With PBE, we obtain for Ni4Cr2MgGe6 (Cmmm) a cell volume per atom of 14.1 Å^3/atom.